Calculated properties

At the r²SCAN+rVV10 level, sulfur on the oxygen site near the a-Al₂O₃/1L-MoS₂ interface (3.6 Å into the amorphous Al2O3 from interface 1, at a site bonded to 3 Al) (remark: one site in one model; shallow levels aren't counted; includes a wider rearrangement of the stack) shows a charge state of lowest formation energy for EF at the MoS₂ monolayer VBM of 2 e and an equilibrium charge state (EF at the 1L-MoS₂ CBM) of 0.00 e.